First-principles data

At the r2SCAN level, Al3Ru6TaZr2 (space group #65) shows a min. optical phonon freq. at Γ (imag. as negative) of 110.4 cm⁻¹.